CsCaIBr2 in P4/mmm by PBE -> volume 41.7 Å³/atom
Na2K2OI2 in I4/mmm, pressurized to 4 GPa by PBE -> calculated band gap 1.63 eV
hexagonal MoP by LDA (VWN) -> density of states within about 0.2 eV of the Fermi level 0.379 states/eV per atom, mean Fermi velocity 6.373 10⁵ m/s
InPdCd2 in F-43m by WC -> calculated band gap 0.00 eV
Al5P3AsSb in R3m by r2SCAN -> volume 22.6 Å³/atom
Ga4NbSc in F222 by PET-OMAD-S (machine-learned potential) -> volume 16.9 Å³/atom
Pb3STe2 in P-3m1 by WC -> formation energy -0.47 eV/atom
Nb3MoO8 in Cmmm, -3% biaxial strain in the (100) plane by SCAN -> calculated band gap 0.00 eV
NbTaTe4 in P-6m2 by LDA (remark: doubtful: it includes the strain energy of another functional's geometry) -> formation energy -0.39 eV/atom
SnGeSi10 in Cm, +1.2% equibiaxial strain in (001) by PBEsol -> lattice constant a 17.30 Å, lattice constant b 3.963 Å, lattice constant c 7.798 Å, density 3.016 g/cm³, mean distance to the nearest neighbour 2.387 Å, shortest distance from Si to its first shell of neighbours 2.347 Å
MoWN2 in P-6m2, +1.2% equibiaxial strain in (0001) by PET-OMat-S (machine-learned potential) -> volume 10.3 Å³/atom
PtSnS3Se, two-dimensional crystal, uniaxially strained by +6% along a shortest lattice vector by PBEsol -> calculated band gap 1.07 eV